[r2SCAN+rVV10] LaAlO₃ in the amorphous state, reaction La-O + NH3 → La-NH2 + H-O of one molecule with one La-O bond, activated complex at one 2.28 Å bond selected for a low-lying TS, attacked La centre with 6 O ligands, departing O linked to 3 La at 103° and 114° to that bond (remark: a learned potential made the glass; other bonds change too; the attacked bond doesn't fully break): net charge on the attacked La by Bader partitioning = 2.13 e, Bader charge of the leaving oxygen = -1.36 e, Bader effective charge of the N atom originating from the molecule = -1.55 e, net atomic charge of the transferred H from Bader analysis = 0.55 e